Simulation summary

Crystal & Symmetry & Case & Theory & Average volume per atom [Å³ per atom] \\
\hline
Ca$_{2}$LaTaO$_{6}$ & R-3 & pressure: 10 GPa & WC & 13.4 \\